The (100) surface of TiMo3CN (Imm2) (6.4 Å film) was studied in PET-OMAD-S (machine-learned potential), where its surface energy per unit area equals 2.19 J/m².
Within DFT-LDA, a (100)-oriented Co3Al8 surface (C2/m, No. 12) (8.0 Å thick film) is found to have a surface energy per unit area of 1.05 J/m².
a (110)-oriented chalcopyrite CuInTe2 surface (8.9 Å thick film) was studied in r2SCAN meta-GGA (remark: doubtful: it includes the strain energy of another functional's geometry), where its surface energy per unit area equals 0.35 J/m².
Within MACE-MPA-0 (machine-learned potential), the (10-10) surface of Cd3SSe2 (P-3m1) (3.4 Å film) is found to have a surface energy per unit area of 0.24 J/m².
a (11-20)-oriented CrSi surface (P63/mmc, No. 194) (6.2 Å thick film) was studied in DFT (PBE) (remark: doubtful), where its surface energy per unit area equals 0.48 J/m².
Within BLYP, a (110)-oriented zircon LuVO4 surface (7.5 Å thick film) (remark: doubtful: it includes the strain energy of another functional's geometry) is found to have a surface energy per unit area of 0.69 J/m².
Within r2SCAN meta-GGA, a (110)-oriented MgCdSe2 surface (I-42d, No. 122) (8.5 Å thick film) (remark: doubtful: it includes the strain energy of another functional's geometry) is found to have a surface energy per unit area of 0.45 J/m².
Within DFT (PBE), a (11-20)-oriented CdGeN2 surface (P3m1, No. 156) (8.2 Å thick film) (remark: doubtful: it includes the strain energy of another functional's geometry) is found to have a surface energy per unit area of 0.49 J/m².
Within SevenNet-0 (machine-learned potential), a (010)-oriented Ta2WMo surface (Immm, No. 71) (4.6 Å thick film) is found to have a surface energy per unit area of 2.65 J/m².
a (11-20)-oriented PtAuIn4 surface (R-3m, No. 166) (7.0 Å thick film) was studied in r2SCAN meta-GGA (remark: doubtful: it includes the strain energy of another functional's geometry), where its surface energy per unit area equals 0.83 J/m².
a (100)-oriented IrCo2Ni surface (P21/m, No. 11) (10.3 Å thick film) was studied in PET-OMat-S (machine-learned potential), where its surface energy per unit area equals 2.53 J/m².
Within SevenNet-l3i5 (machine-learned potential), the (001) surface of MnP-type NiSi (Pnma) (11.2 Å film) is found to have a surface energy per unit area of 1.69 J/m².